First-principles data

## La8SbP3Te4 (R-3m), neutral Te vacancy (site 1 of 2), 32-atom cell, from the pure elements
MACE-MPA-0 (machine-learned potential) results
E$_f$: 3.87 eV

## 1T-PdSe2 (P-3m1), neutral Pd-on-Se antisite, 27-atom cell, Se-rich
HSE06 results
remark: doubtful: it includes the strain energy of another functional's geometry
E$_f$: 1.07 eV

## SrLaIr (P3m1), neutral La self-interstitial (La$_{\mathrm{i}}$), 27 atoms per supercell, pure elements as reference
r2SCAN+SOC results
remark: doubtful: it includes the strain energy of another functional's geometry
E$_f$: 0.61 eV

## SnZr$_2$MoS$_8$ (C2/m), neutral vacancy on the S sublattice (V$_{\mathrm{S}}$) (next to 1 Sn and 2 Zr), 24 atoms per supercell, pure elements as reference
MACE-MPA-0 (machine-learned potential) results
E$_f$: 1.40 eV

## Bi5SbSe2Te7 (P1), neutral Bi vacancy (site 2 of 5), 30-atom cell, from the pure elements
PET-OMat-S+D3(BJ) (machine-learned potential) results
E$_f$: 2.01 eV

## Al$_6$P$_4$AsSb (Pm), neutral vacancy on the As sublattice (V$_{\mathrm{As}}$), 48 atoms per supercell, pure elements as reference
r2SCAN results
E$_f$: 4.38 eV

## Cs$_2$NaYCl$_6$ (dicesium sodium yttrium hexachloride) (Fm-3m), neutral vacancy on the Cs sublattice (V$_{\mathrm{Cs}}$), 30 atoms per supercell, pure elements as reference
PBEsol results
E$_f$: 5.61 eV

## UV$_2$O$_6$ (P-31m), neutral vacancy on the vanadium sublattice (v$_{\mathrm{V}}$), 27 atoms per supercell, pure elements as reference
r2SCAN results
remark: doubtful: it includes the strain energy of another functional's geometry
E$_f$: 4.93 eV

## Mg2IrInO6 (R3), neutral In-on-Ir antisite, 40-atom cell, from the pure elements
vdW-DF-cx results
remark: not the ground state; doubtful: it includes the strain energy of another functional's geometry
E$_f$: -1.53 eV

## Mg4IrCu3 (P4/mmm), neutral Mg-on-Cu antisite (site 3 of 3), 32-atom cell, from the pure elements
PET-OMat-S (machine-learned potential) results
E$_f$: 0.74 eV

## K$_2$CdPbO$_4$ (P2/m), neutral vacancy on the Pb sublattice (V$_{\mathrm{Pb}}$), 32 atoms per supercell, pure elements as reference
MACE-MPA-0 (machine-learned potential) results
E$_f$: 6.53 eV

## La2Pd4AuAl3 (P-4m2), neutral Al-on-La antisite, 40-atom cell, from the pure elements
MS-B86bl results
remark: doubtful: it includes the strain energy of another functional's geometry
E$_f$: 2.39 eV

## Ti5Ru4Ga (P4/mmm), neutral Ru vacancy (site 2 of 2), 40-atom cell, from the pure elements
r2SCAN results
E$_f$: 2.43 eV

## Ca$_3$Mg$_2$Au$_3$ (P6$_3$/mcm), neutral vacancy on the Au sublattice (V$_{\mathrm{Au}}$), 32 atoms per supercell, pure elements as reference
HSE06 results
remark: doubtful: it includes the strain energy of another functional's geometry
E$_f$: 1.55 eV

## WCl$_4$ (tungsten(IV) chloride) (C2/m), neutral vacancy on the Cl sublattice (V$_{\mathrm{Cl}}$) (site 2 of 3), 40-site supercell, μ_Cl at the Cl-rich limit
r2SCAN+rVV10 results
E$_f$: 3.37 eV

## AuAsTe (P-1), neutral As self-interstitial (As$_{\mathrm{i}}$), 30 atoms per supercell, pure elements as reference
BEEF-vdW results
remark: doubtful: it includes the strain energy of another functional's geometry
E$_f$: 1.66 eV

## Sn$_3$PtS$_4$Se$_4$ (Pm), neutral vacancy on the Sn sublattice (V$_{\mathrm{Sn}}$) (next to 2 S and 4 Se), 24 atoms per supercell, pure elements as reference
PBEsol results
remark: doubtful: it includes the strain energy of another functional's geometry
E$_f$: 3.34 eV

## ScZn3AlO6 (R3m), neutral O vacancy (site 6 of 6), 33-atom cell, from the pure elements
HSE06 results
remark: doubtful: it includes the strain energy of another functional's geometry
E$_f$: 5.71 eV

## CaRh2GaGe (I4mm), neutral Rh-on-Ge antisite, 25-atom cell, from the pure elements
PBEsol results
E$_f$: 2.30 eV

## Mg2Nb2O7 (P-1), neutral Mg-on-Nb antisite (6-fold site), 44-atom cell, from the pure elements
PBEsol results
E$_f$: 8.14 eV

## zinc-blende ZnPo, neutral F in an interstitial position (F$_{\mathrm{i}}$), 32-site supercell, μ_Zn at the Zn-rich limit
r2SCAN results
E$_f$: -2.17 eV

## InGa3Al3Sb7 (P1), neutral Al vacancy (site 3 of 3), 28-atom cell, from the pure elements
HSE06 results
remark: doubtful: it includes the strain energy of another functional's geometry
E$_f$: 3.17 eV

## Zr2PtGa3 (P63/mmc), neutral Pt vacancy, 36-atom cell, from the pure elements
optB88-vdW results
remark: doubtful: it includes the strain energy of another functional's geometry
E$_f$: 2.49 eV

## CrIr$_2$Zn (P4/mmm), neutral H in an interstitial position (H$_{\mathrm{i}}$), 32 atoms per supercell, pure elements as reference
r2SCAN results
E$_f$: 0.33 eV